Simulation summary

| Compound | Symmetry | Case | Method | Result |
|---|---|---|---|---|
| magnesium mercury zinc sulfide (MgHgZn2S4) | I-42m | - | HSE | calculated smallest valence-to-conduction band separation at the same k-point 2.69 eV |
| calcium magnesium manganese oxide (CaMgMn2O4) | Pmn2_1 | - | HSEsol | ΔHf -2.4 eV/atom |
| KBaHfNbO6 | F-43m | - | DD-r2SCANH with spin-orbit coupling | bandgap difference (lowest direct − fundamental, DD-r2SCANH) 0.00 eV |
| C8H8Br | C222 | - | r2SCAN+rVV10 | ΔHf 0.0 eV/atom |
| sodium ferrite | Pna2_1 | - | r2SCAN+U | bulk modulus 77 GPa |
| magnesium palladium oxide (MgPd3O7) | P-1 | - | r²SCAN | calculated density 6.46 g/cm³; decomposition energy ΔEd (compound minus competing phases) 83 meV atom⁻¹; crystal binding energy relative to isolated atoms 3.96 eV/atom |
| ZrNH | P2_1/m | - | HSE06 with spin-orbit coupling where it matters, averaged at 300 K, over all directions | HSE06 mean hole effective mass mh* 0.45 m_e |
| KNaGa2Bi2Sb6 | Pmn2_1 | temperature: 300, mass of: Bi, mass: 121.8 | Boltzmann equation in r2SCAN+rVV10, with Bi's mass set to 121.8 | off-diagonal share of the phonon thermal conductivity at 300 K from r2SCAN Boltzmann transport with one atomic species assigned a different mass 10.73 %; relative weight of four-phonon processes in the scattering of heat-conducting phonons at 300 K after changing the mass of one atomic species (r2SCAN Boltzmann transport) 16.7 %; Λ50 at 300 K (phonon BTE, r2SCAN, mass of one element changed) 11.9 nm; BTE-calculated LTC along the a axis at 300 K using r2SCAN with one element assigned a different mass 1.78 W/m·K; b-axis lattice thermal conductivity at 300 K (BTE, r2SCAN) with the atomic mass of one element changed 0.48 W/m·K; lattice thermal conductivity along the c axis at 300 K (BTE, r2SCAN, one element's mass modified) 0.44 W/m·K |
| Li3LuAt6 | C2/m | - | HSE | calculated smallest valence-to-conduction band separation at the same k-point 3.59 eV |
| La8GeSb5 | I-4 | - | r2SCAN+rVV10 | a* minus b* in the CIE L*a*b* colour space 6.0 |
| δ′-LiAl3 | Pm-3m | (221) face | r²SCAN | WF 4.0 eV |
| CoNi2Be3 intermetallic | P-3m1 | - | r²SCAN | ΔHf -0.4 eV/atom |
| beryllium imide | P4/nmm | - | vdW-DF-cx | average volume per atom 7 Å³/atom |
| calcite-type AlBO3 | R-3c | - | HSE | calculated smallest valence-to-conduction band separation at the same k-point 8.08 eV |
| Ra2Sr4Ge3N4 | Ccce | (100) face | r²SCAN | γ_surf 0.2 J/m2 |
| cesium neodymium sulfide (CsNdS2) | P6_3/mmc | - | r2SCAN+rVV10 | calculated density 4.60 g/cm³; decomposition energy ΔEd (compound minus competing phases) -145 meV atom⁻¹ |